{"formula": "monoclinic HfO2", "sg": "P21/c, monoclinic", "case": "Hf_i center, total spin moment of 0 μB in the 0 charge state and 1 μB in the -1 charge state", "xc": "HSE", "remark": "such barriers missed their lab check, and real ones can be far lower", "classical barrier for electron capture at charge state 0 (configuration-coordinate diagram) [eV]": 0.04}